First-principles data

Q: What does B3LYP-D4/C-PCM give for the second intermediate in the aqueous cleavage of the Si-O bond of Si(OH)2F-OSiH3 (a cluster model of SiO2) by acid hydrolysis with H3O⁺ (2 further explicit waters, etchant at 1 mol/L, associative path; at this point: adduct)?
A: The length of the Si–O bond to the leaving group is 1.913 Å.

Task: estimate the transition-state theory with Eckart tunneling on r²SCAN-D4//ωB97X-D3(BJ) result for the exchange reaction SiH₂I₂(g) + Al(C₂H₅)₃(g) → SiHI₂CH₂CH₃(g) + AlH(C₂H₅)₂(g) (remark: not checked against measurements).
Answer: log10(k∞/cm³ molecule⁻¹ s⁻¹) at 100 °C -23.3, log10(k∞/cm³ molecule⁻¹ s⁻¹) at 200 °C -21.9, log10(k∞/cm³ molecule⁻¹ s⁻¹) at 300 °C -20.9 and log10(k∞/cm³ molecule⁻¹ s⁻¹) at 400 °C -20.2

Q: What does DFT-r2SCAN give for the Rh vacancy on Si-terminated B20 RhSi(111) (most stable bulk-truncated termination) (remark: not checked against measurements; this ideal face wouldn't be stable in equilibrium)?
A: The E_f^eff at 300 °C (relative to stoichiometric bulk) is 1.73 eV.

Task: estimate the PBE0-D3(BJ)//ωB97X-D3(BJ) result for the gas-phase dissociative ionization e⁻ + SnH2(OH)2 → SnH2(OH)⁺ + OH + 2 e⁻ (remark: not checked against measurements).
Answer: thermodynamic energy threshold E_thr at 0 K 11.29 eV

Q: What does r²SCAN+rVV10 give for wurtzite AlN with B on 16.7% of the cation sites ((0001) film at +3% biaxial strain, one quasi-random Al40B8N48 cell) (remark: this method missed its lab check)?
A: The thickness-extensional coupling factor squared, k_t² is 14.0 %.

Q: What does RPBE give for tantalum segregated at the Mo(110)∥Ru(0001) coincidence interface (interfacial solute density of one atom per 1.05 nm², 15:16 surface cells in coincidence at 24.7°, ruthenium layer strained by 3% and 0.9%) (remark: the same calculation in r2SCAN missed its lab check; an idealized interface, with no sites tried inside the Ru)?
A: The Δ(2γ_int) per solute atom in the Rice-Wang model, solute on the Ru fracture surface (negative = embrittling) is 0.99 eV.

Q: What does PBEsol ΔSCF on r²SCAN+rVV10 geometries give for a surface Si atom (bonded to 3 Si and 4 Ti, and to Al of the adsorbate; 0.6 Å below the adsorbate-free surface's top heavy atom) beside intact adsorbed AlMe3 on clean C54-TiSi₂(001) slab (0.64 nm⁻² coverage) (remark: its lab check passed, but had no case like this; the thin slab distorts; the surface is metastable, as it has a lower form; a bond of the surface opens)?
A: The binding energy of the Si 2p3/2 photoemission line (zero at the Fermi level, calibrated using one measured line) is 99.17 eV and the EB(Si 2p3/2) − EB(substrate Si 2p3/2) is 0.02 eV.

Q: What does PBEsol + Landauer transport give for H at the Σ7 (321)[-111] symmetric tilt grain boundary in bcc Mo (interstitial, 1.08 solute atoms per nm²) (remark: the same calculation in r2SCAN missed its lab check on pure metals' clean boundaries; may not be converged)?
A: The ΔRA relative to the clean boundary is 0 fΩ m², the AR is 0.739 fΩ m², the average reflection probability R is 47.7 % and the areal Landauer conductance is 0.6452 ×10¹⁵ S/m².

Task: estimate the PW6B95-D3(BJ)//ωB97X-D3(BJ) result for the gas-phase reaction Al(CH3CH(CH3)O)(CH3)2 + Si(OH)(OSiH3)3 → Al(CH3CH(CH3)O)(CH3)(OH) + Si(CH3)(OSiH3)3 (second reactant: a molecular model of a lone silanol; surface modeled: silica) (remark: not checked against measurements).
Answer: molar reaction enthalpy ΔrH at T = 298 K -37.7 kJ mol⁻¹

Q: What does DFT-r2SCAN give for polar orthorhombic (Pca21) ZrO2 with Ca on 6.25% of the cation sites and compensating vacancies on 3.12% of the O sites (stress-free, one quasi-random Zr30Ca2O62 cell) (remark: not checked against measurements; the polar phase is strongly distorted)?
A: The a is 5.239 Å, the unit-cell edge b is 5.101 Å and the c-axis lattice parameter is 5.146 Å.

Task: estimate the DFT-r2SCAN result for a Zn atom (bonded to 4 O; 3.24 Å from the defect) at interstitial H (charge -1; as H on metal; nearest metals Ga at 1.6 Å, In at 2.5 Å, In at 2.8 Å, In at 3.1 Å and Ga at 3.2 Å) in InGaZnO₄ (amorphous) (remark: not checked against measurements; a learned potential made the glass; usually not the lowest form at this charge; without the cell's charged background, about 0.2 eV higher per unit of positive charge; with the core hole its sign may differ).
Answer: initial-state zinc 1s core-electron binding energy minus its mean value in the film without defects -0.04 eV and Zn 1s binding energy shift without final-state effects, relative to the same atom in the absence of the defect -0.09 eV

Q: What does LAK + a wind-force scattering model give for the Si solute–vacancy exchange jump into a neighboring Ta site of Ta (Im3̄m) (jump vector (0.5, 0.5, 0.5) in fractional coordinates, jump length 2.86 Å) (remark: the same calculation in r2SCAN missed its lab check; its sign is often wrong in transition metals)?
A: The wind effective valence times resistivity, K, with the current parallel to the atomic jump (negative sign for a wind force along the electron flow) is 94 μΩ·cm.

Q: What does scalar-relativistic LDA give for a pair of neutral C and Ar atoms in vacuum (lowest-energy electronic solution found, head-on encounter, energy as ECM) (remark: not checked against measurements)?
A: The distance of closest approach r0 at E = 1000 eV is 0.3125 Å and the distance of closest approach r0 at E = 3000 eV is 0.1835 Å.

Task: estimate the B2GP-PLYP-D3(BJ)//ωB97X-D3(BJ) result for the gas-phase dissociative ionization e⁻ + Mo(MeCp)(CO)2(NO) → Mo(MeCp)(CO)(NO) + CO⁺ + 2 e⁻ (remark: not checked against measurements).
Answer: thermodynamic energy threshold E_thr at 0 K 16.32 eV

Q: What does DFT-r2SCAN give for wurtzite AlN with 33.3% Lu on the cation sublattice ((0001) growth plane, -2% biaxial strain, disorder represented by a single quasi-random Al₃₂Lu₁₆N₄₈ supercell) (remark: not checked against measurements)?
A: The static k value perpendicular to the c-axis at fixed strain is 9.14 and the εzz (static, z ∥ c) at constant strain is 11.16.

Task: estimate the ωB97M-V//ωB97X-D3(BJ) result for the gas-phase dissociative ionization e⁻ + TMCTS → C4H15O4Si4⁺ (SMILES C[Si]1O[SiH](C)O[SiH](C)O[SiH](C)O1) + H + 2 e⁻ (parent molecule: 2,4,6,8-tetramethylcyclotetrasiloxane) (remark: not checked against measurements).
Answer: thermodynamic energy threshold E_thr at 0 K 9.73 eV

Q: What does transition-state theory on RPBE with PBEsol's prefactor give for an isolated Ru adatom at the A step of stepped Ru(0001), the step having a square microfacet and Ag in every third edge site (remark: the same calculation in r2SCAN+rVV10 missed its lab check on barriers; the adatom is metastable, as it's lower once it enters or rearranges the surface; the added element's arrangement is assumed)?
A: The single-path rate of adatom descent at the step via the hopping mechanism at 25 °C is 0.068 s⁻¹, the single-path rate of adatom descent at the step via the hopping mechanism at 100 °C is 40 s⁻¹, the single-path rate of adatom descent at the step via the hopping mechanism at 250 °C is 57000 s⁻¹ and the single-path rate of adatom descent at the step via the hopping mechanism at 400 °C is 3.2e+06 s⁻¹.

Q: What does ωB97X-D3(BJ) give for the gas-phase reaction Hf(CH3)2Cp2 + cyclo[OSiH2OSiH2OSiH2] → Hf(OSiH2OSiH2OSiH2(cyclo[CHCHCHCHCH]))(CH3)2Cp (second reactant: a molecular model of a siloxane ring of three Si; surface modeled: silica)?
A: The q_Hirshfeld(Hf) in the product is 0.68 e and the partial charge on the reaction-site silicon of the product (Hirshfeld) is 0.42 e.

Task: estimate the PBEsol ΔSCF on HSE06 geometries result for a Ga atom (bonded to 5 O at 1.86 to 2.02 Å; 0.9 Å into the amorphous InGaZnO4 from the interface) in a stack of a-Al₂O₃/a-InGaZnO₄ stack (remark: atoms' shifts narrowly missed their lab check; one small model of the interface).
Answer: Ga 2p XPS peak shift towards higher binding energy from the average position inside the amorphous InGaZnO₄ -0.18 eV, Ga 2p BE shift due to initial-state effects, relative to the average BE inside the a-InGaZnO₄ layer -0.38 eV and final-state contribution to the Ga 2p core-level shift relative to the mean line inside the amorphous InGaZnO₄ 0.20 eV

Q: What does r²SCAN+rVV10 give for a shorted thin-film capacitor of wurtzite-structured AlN(0001) with Ti-terminated TiN(111) as top and bottom electrodes (16 cation planes thick, rock-salt TiN strained to fit the film, abrupt single-domain model, at the interface that the polarization points away from) (remark: not checked against measurements)?
A: The out-of-plane separation Δz between the film's outermost cations and the electrode's terminating plane is 2.62 Å, the buckling Δz of the first electrode plane is 0.00 Å, the total Bader charge in the interface-side half of the electrode slab is 5.32 e/nm², the mean Bader charge q_Bader of the film's outermost N is -2.28 e and the signed distance from the film's outermost cation plane to its outermost nitrogen atom (outward positive) is 0.58 Å.

Q: What does DFT-HSE06 give for polar orthorhombic (Pca21) HfO2 with La on 6.25% of the cation sites and F on 3.12% of the anion sites (stress-free, one quasi-random Hf30La2O62F2 cell, single domain, axis 1 the long one and 3 along the polarization as counted from fluorite) (remark: not checked against measurements)?
A: The stiffness tensor element c11 is 324 GPa, the stiffness tensor element c22 is 395 GPa, the stiffness tensor element c33 is 392 GPa, the stiffness tensor element c23 is 133 GPa, the stiffness tensor element c13 is 97 GPa and the stiffness tensor element c12 is 131 GPa.

Q: What does LAK on r²SCAN geometries give for a Zn atom (bonded to 5 O; 2.91 Å from the defect) at interstitial H (charge -1; as a hydroxyl; nearest metals Ga at 2.3 Å, Ga at 2.8 Å, In at 2.9 Å, Zn at 2.9 Å and In at 3.3 Å) in In-Ga-Zn oxide (amorphous, 2:2:1 metal atomic ratio) (remark: such values missed their lab check; a learned potential made the glass; metals trap two of the electrons, and in HSE06 such forms are almost never as stable as charge +1; includes a lasting rearrangement of the glass)?
A: The ⁶⁷Zn quadrupolar coupling constant C_Q is -20.4 MHz.

Task: estimate the LAK on r²SCAN geometries result for heavily doped GaAs (F-43m) with 3.7% substitution of Ga by Si ([Si] = 8.1×10²⁰ cm⁻³) (neutral dopants in a periodic supercell, undoped r2SCAN lattice parameters, without SOC) (remark: not checked against measurements; the sampled k-points may miss some valleys).
Answer: Fermi level position above the CBM 0.648 eV

Q: What does LAK + Boltzmann transport with a constant mean free path give for Lu₃Ni₇B₂ (P6₃/mmc) (geometry optimized at the r²SCAN level) (remark: the same calculation in r2SCAN missed its lab check)?
A: The apparent carrier conc. n_Hall at 295 K (from magnitude of avg. RH) is 2.94 ×10²² cm⁻³ and the Hall mobility at 295 K divided by the mean free path in nm is 1.18 cm² V⁻¹ s⁻¹.

Q: What does B3LYP-D4/C-PCM with no outer waters give for [HfCl₃(H₂O)₅]⁺ dissolved in water (dodecahedral ligand environment, total spin 0)?
A: The d_min(Hf–Cl) is 2.482 Å, the greatest distance from Hf to a bonded Cl atom is 2.572 Å, the min. Hf–water bond length is 2.253 Å and the longest Hf–OH2 bond length is 2.343 Å.

Q: What does DFT-PBEsol give for layered hexagonal GaN alloyed with Lu (8.33% of the cation sublattice), flat layers imposed (lattice-matched in plane to wurtzite (0001), biaxially strained by 0%, one SQS supercell (Ga₄₄Lu₄N₄₈)) (remark: not checked against measurements)?
A: The a is 3.226 Å and the c-axis lattice parameter is 5.085 Å.

Task: estimate the PBEsol ΔSCF on r²SCAN+rVV10 geometries result for a Si atom (bonded to N and 3 C; one of 2 alike) of intact adsorbed SiMe3(NHSiMe3) on bare (1̄11) surface of monoclinic HfO₂ (0.76 nm⁻² coverage) (remark: not checked against measurements; at best metastable, as a reacted form is lower).
Answer: core-level Si 2p3/2 binding-energy shift (relative to Si bonded to N and 3 C in gaseous SiMe3(NHSiMe3)) 0.44 eV

Q: What does DFT-PBEsol give for non-polar orthorhombic (Pbcn) HfO2 with Se on 6.25% of the anion sites (stress-free, Hf32O60Se4 cell) (remark: not checked against measurements)?
A: The pseudocubic lattice parameter, shortest axis is 5.036 Å, the pseudocubic lattice parameter bpc, with apc ≤ bpc ≤ cpc is 5.230 Å and the largest pseudocubic lattice parameter is 5.722 Å.

Q: What does ωB97M-V//PBE0-D3(BJ) give for the gas-phase reaction Co(EtCp)2 + NH3 → Co(EtCp)(NH2) + EtCpH (remark: not checked against measurements; a ground state's spin is unsure; the products need a change of spin; the barrier from the reactants' complex may be much higher)?
A: The apparent enthalpy barrier of the single step at 298 K, relative to infinitely separated reactants is 138.7 kJ mol⁻¹, the ΔG‡ (298 K, 1 bar), one step, relative to separated reactants is 183 kJ mol⁻¹, the ΔG‡ (500 K, 1 bar), one step, relative to separated reactants is 215 kJ mol⁻¹ and the ΔG‡ (700 K, 1 bar), one step, relative to separated reactants is 247 kJ mol⁻¹.

Task: estimate the PBEsol + Boltzmann transport with a constant mean free path result for gamma-MoC (P-6m2) (r2SCAN structure) (remark: not checked against measurements).
Answer: orbital magnetoresistance with the field perpendicular to the current (three-axis average, field × mean free path = 100 T nm) 0.40 %, orbital magnetoresistance with the field perpendicular to the current (three-axis average, field × mean free path = 1000 T nm) 25 %, orbital contribution to the longitudinal magnetoresistance at Bλ = 100 T nm, averaged over x, y and z 0.027 % and orbital contribution to the longitudinal magnetoresistance at Bλ = 1000 T nm, averaged over x, y and z 0.82 %

Task: estimate the HISS result for Ir on Al's site in alpha-Al2O3 (R-3c) (net spin 3 μB at charge +3 and 2 μB at charge +2).
Answer: generalized coordinate change ΔQ, charge states +3/+2 1.07 amu^½ Å and maximum ionic displacement between the +3 and +2 charge states 0.10 Å

Q: What does ωB97M-V//ωB97X-D3(BJ) give for the electron-impact fragmentation of SiClBrI gas into the cation SiBrI⁺ and the atomic anion Cl⁻ (remark: not checked against measurements)?
A: The thermodynamic energy threshold E_thr at 0 K is 8.23 eV.